Computed values

matlockite-type SrFCl (P4/nmm), (100) surface, 6.2 Å film by vdW-DF2 → calculated smallest valence-to-conduction band gap at the same k-point 5.224 eV
PtNiGeSi(010) surface (No. 11), thickness t = 7.1 Å by DFT-LDA (remark: doubtful: it includes the strain energy of another functional's geometry) → surface energy 1.9 J m⁻²